Computed values

1. CrPtPd6 (P4/mmm), Au substituting for Pt, 1 in 4: rev-vdW-DF2 density of states N(E) averaged over approximately E_F ± 0.4 eV 1.386 states/eV per atom, spin polarization near E_F 30.76 %, largest local spin magnetic moment μ_spin 2.823 μ_B